Simulation summary

| Crystal | Space group | Case | Functional | Remark | Result |
|---|---|---|---|---|---|
| Ta2N | P-31m | Sb on N's site, the lowest of the inequivalent sites | r²SCAN | not checked against measurements | solution energy of Sb relative to bulk Sb and N2 10.06 eV |
| titanium disilicide | Fddd, #70 | I_i, most stable site, I takes a site of Si and pushes that atom out, I next to 5 Ti and 10 Si, host Si displaced off the lattice sites, I taken from HI with release of H2 | RPBE on rescaled r²SCAN geometries | not checked against measurements; the small cell strains the interstitial, raising its energy | energy of solution ΔE_sol (ZPE not included) 5.09 eV; ZPE-corrected solution energy (ZPE from r2SCAN) 5.12 eV |
| non-crystalline SiOₓ of composition x = 1.75 (Si40O70 cell) | - | one N2 molecule, at one cell's lowest site, centred 3.17 Å from the nearest atom of the undisturbed glass, closest contact N to O 3.17 Å | r²SCAN on r²SCAN+rVV10 geometries | not checked against measurements; the glass is a bond-switching model | dissolution energy (referenced to the free gas, negative if favorable) -0.08 eV |
| dinickel silicide | Pnma, #62 | K_Ni, the lowest of the inequivalent sites | optB86b-vdW on r²SCAN geometries | not checked against measurements | K impurity formation energy, referenced to bulk K and bulk Ni 5.80 eV |
| diniobium nitride | P-31m, #162 | Rh_i | RPBE on r²SCAN geometries | not checked against measurements; a lower, disordered structure isn't counted | dissolution energy of Rh, referenced to bulk Rh 5.14 eV |
| tantalum nitride | P-6m2, #187 | I_i, most stable site, I takes a site of N and pushes that atom out, I next to 4 N and 6 Ta, host N displaced off the lattice sites, I taken from I2 gas | r²SCAN | not checked against measurements; the small cell strains the interstitial, raising its energy | energy of solution ΔE_sol (ZPE not included) 16.08 eV; ZPE-corrected solution energy 16.13 eV |
| tantalum hemicarbide | P-3m1, #164 | Sn_i | optB86b-vdW on r²SCAN geometries | not checked against measurements | dissolution energy of Sn, referenced to bulk Sn 8.36 eV |
| CoSi2 | Fm-3m | He trapped at a vacancy of Co, He next to 8 Si and 5 Co, including the vacancy's formation, He taken from He gas, removed Co referred to the pure element | PBEsol on rescaled r²SCAN geometries | not checked against measurements; a site further from the vacancy may bind it more | energy of solution ΔE_sol (ZPE not included) 4.14 eV; ZPE-corrected solution energy (ZPE from r2SCAN) 4.27 eV |